{"formula": "ZrTiZn", "sg": "P4/nmm", "xc": "r²SCAN", "calculated band gap [eV]": 0.0}
{"formula": "Ba2YCr3O7", "sg": "Pmmm", "xc": "HSE", "calculated band gap [eV]": 1.5}
{"formula": "La3Si2O8Cl", "sg": "C2/c", "xc": "HSE", "calculated band gap [eV]": 6.9}
{"formula": "Tl2NbI4Br2", "sg": "C2/m, #12", "xc": "r2SCAN+rVV10", "calculated band gap [eV]": 0.4}
{"formula": "Na2TiTe3O12", "sg": "C2/m, #12", "xc": "HSE", "calculated band gap [eV]": 3.3}
{"formula": "TlTiVCl6", "sg": "C2/c, #15", "xc": "HSE", "calculated band gap [eV]": 2.2}
{"formula": "Ta5Nb4Al", "sg": "C2/m", "xc": "r²SCAN", "calculated band gap [eV]": 0.0}
{"formula": "Ba(OH)Br·4H2O", "sg": "P-1, #2", "xc": "r2SCAN+rVV10", "calculated band gap [eV]": 4.8}
{"formula": "B1 AgF", "xc": "HSE", "calculated band gap [eV]": 1.4, "experiment": "band gap = 2.8 eV"}
{"formula": "LiGa(CO3)2", "sg": "R-3, #148", "xc": "r²SCAN", "calculated band gap [eV]": 4.6}
{"formula": "RhCu5", "sg": "R32", "xc": "r²SCAN", "calculated band gap [eV]": 0.0}
{"formula": "Cs2NaCoF6", "sg": "C2/m", "xc": "HSE", "calculated band gap [eV]": 4.1}
{"formula": "KMnHP3O10", "sg": "C2/c, #15", "xc": "r2SCAN+U", "calculated band gap [eV]": 1.0}
{"formula": "Na2Y3(TeO3)4Cl3", "sg": "C2/c, #15", "xc": "HSE", "calculated band gap [eV]": 4.7}
{"formula": "Cr3MnGa2", "sg": "P4mm, #99", "xc": "r²SCAN", "calculated band gap [eV]": 0.0}
{"formula": "NaPa2WO8", "sg": "Cmmm, #65", "xc": "HSE", "calculated band gap [eV]": 1.2}